DFT results

Crystal; Symmetry; Functional; Remark; Formation energy per atom [eV atom⁻¹]
NaLuO₂; P6₃/mmc; r²SCAN; -; -3.08
GaSnO₂; R3̄m; rSCAN; doubtful: it includes the strain energy of another functional's geometry; -1.55